DFT results

Q: What does r2SCAN+rVV10 give for orthorhombic barium germanide (BaGe) (space group Pnma)?
A: The shear modulus is 25 GPa and the Young's modulus is 61 GPa.

Task: estimate the r²SCAN result for trigonal GeSb₄Se₇ (space group P3̄m1).
Answer: electronic permittivity by r2SCAN 24.36

Q: What does r2SCAN-L give for one-dimensional long-period superstructure PdCu₃ (space group P4/mmm)?
A: The energy of formation is -0.10 eV/atom.

Task: estimate the r²SCAN result for rhombohedral Sr₆CdZr(BO₃)₆ (space group R3̄).
Answer: bulk modulus 77 GPa

Task: estimate the r²SCAN result for Ta54S (space group P4/mmm) (no spin).
Answer: calculated band gap 0.00 eV

Q: What does HSEsol give for chalcopyrite ZnSnSb₂?
A: The volume is 30.6 Å³/atom.

Task: estimate the HSE06 result for monoclinic K₂SnCl₆.
Answer: calculated least direct gap 4.24 eV and calculated band gap with spin-orbit coupling 4.24 eV

Q: What does DD-r2SCANH give for magnesium oxide (MgO)?
A: The calculated band gap is 8.63 eV.
In experiments on MgO (Fm-3m), the band gap is 7.5 eV (rocksalt, direct).

Q: What does r2SCAN, against HSE06's band edges give for a N-on-O substitution in cassiterite (SnO₂)?
A: The defect's donor level, below the conduction-band bottom is 2.76 eV, the defect's acceptor level, above the valence-band top is 2.57 eV and the defect's deepest level, from the nearer band edge is 0.27 eV.

Q: What does HSE06 give for orthorhombic CaFeO(AsO₄) (space group P2₁2₁2₁)?
A: The energy of formation is -1.98 eV/atom.

Q: What does RPBE give for a (301)-oriented surface of tetragonal Mn-Cu compound MnCu₈ (space group I4/mmm)?
A: The adsorption energy of H by RPBE is -0.20 eV.

Q: What does G₀W₀@r2SCAN (with r2SCAN's spin-orbit coupling added) give for BaSn3S4 (space group Pm)?
A: The calculated least direct gap by G0W0 with spin-orbit coupling is 1.51 eV and the calculated excess of the least direct gap over the band gap by G0W0 with spin-orbit coupling is 0.00 eV.

Task: estimate the r²SCAN result for tetragonal zirconium telluride (ZrTe₄) (space group P4/mcc).
Answer: energy of the cheapest swap of two unlike atoms 3.76 eV

Q: What does the study of a defect (r2SCAN, against HSE06's band edges) give for an O-site vacancy in monoclinic strontium zinc oxide (SrZn₇O₈) (space group Cm)?
A: The defect's formation energy in mid-gap, under the growth that favours it is -1.07 eV.

Task: estimate the r²SCAN result for a (001)-oriented surface of tetragonal Sc-Nb-Ni-Sn compound ScNbNi₂Sn₂ (space group I4̄2d) (nonmagnetic calculation) (remark: may be polar).
Answer: surface energy 2.00 J/m2

Q: What does r²SCAN give for a (101̄0)-oriented surface of hexagonal niobium cobalt germanide (Nb₂Co₃Ge) (space group P6₃/mmc)?
A: The surface energy is 2.45 J/m2.

Task: estimate the HSE06 result for orthorhombic barium copper telluride (BaCu₂Te₂) (space group Pnma).
Answer: calculated band gap 1.23 eV

Task: estimate the RPBE result for orthorhombic Ti-V-W compound TiV₆W₅ (space group Immm) (compare: elements).
Answer: volume in RPBE 14.97 Å³ per atom, formation energy in RPBE -0.046 eV per atom and largest moment on an atom in RPBE 0.00 μB

Q: What does HSE06+D3 give for monoclinic Cs₂GeSe₃ (space group C2/m)?
A: The net moment is 0.00 μB/atom.

Task: estimate the r²SCAN result for Mg3Nb6O11 (space group P-3m1).
Answer: net moment 0.00 μB/atom

Task: estimate the r²SCAN result for a (010)-oriented surface of monoclinic Ta-Nb-W compound Ta₆NbW₃ (space group P2₁/m).
Answer: work function 4.78 eV

Q: What does r²SCAN give for CaTiO3 (space group R3c)?
A: The energy of formation is -3.44 eV/atom.
Experiment gives CaTiO3 (Pnma) a formation enthalpy of -1660.6 kJ/mol (298 K).

Q: What does r2SCAN, against HSE06's band edges give for Ge on S's site in ZnAlPS (space group R3m)?
A: The defect's donor level, below the conduction-band bottom is 2.18 eV.

Task: estimate the the study of a defect (r2SCAN+rVV10, against HSE06's band edges) result for the Li interstitial in cubic PdP₄F₁₂ (space group I4̄3m).
Answer: defect's formation energy in mid-gap, under the growth that favours it 2.88 eV